First-principles data

crystal	symmetry	system	method	average nearest-neighbor distance ⟨dNN⟩ [Å]	minimum first-shell distance around Ge [Å]	maximum distance from Ge to its first-shell neighbors [Å]
Ge7Si3	R3m	+2.4% biaxial strain in the (11-20) plane, other dimensions held	r2SCAN	2.440	2.442	2.512